DFT results

We ran r²SCAN on Ba$_{2}$ScIrO$_{6}$ (Fm$\bar{3}$m) and found that its total magnetic moment per atom is 0.20 Bohr magnetons per atom. We ran r2SCAN+U+rVV10 on Ag2MnI4 (I-42m) and found that its crystal density is 5.12 g/cm3 and its ΔE vs. competing phases is 35 meV atom⁻¹. We ran AFQMC on cohesion (against r2SCAN) on GaAlO3 (R-3) and found that its AFQMC correction to the cohesive energy is 0.01 eV atom⁻¹. We ran HSE on orthorhombic KMnO2 (Pmmn) and found that its atomic volume is 13.3 Å3/atom.